Calculated properties

DFT (PBEsol) run on Ni3Mn3Fe (P1, triclinic), at the lattice parameters of FeMn3Pd3 finished: mean distance to the closest neighbouring atom = 2.545 Å, ⟨d⟩ from the Ni site to its 12 NNs = 2.636 Å
HSE06 hybrid DFT run on hexagonal GaInO3, +2.25% [1-100]/[0001] shear strain finished: theoretical bandgap = 3.3 eV; vs measured: unstrained GaInO3 (β-Ga2O3 type, C2/m): band gap 3.3 eV (approximate)